Computed values

According to DFT-r2SCAN, Al-site C (C(Al)) in cubic AlAs (in the q = -1 charge state) has a C off-site displacement Δr of 0.00 Å.